Simulation summary

[PW91] CuPt-type InAlP2, (11-20)-oriented surface, t_film = 4.0 Å: electron affinity = 3.59 eV
[DFT (PBEsol)] Li2CaSiO4 (I-42m), (100) surface, 5.0 Å film: electron affinity = 3.06 eV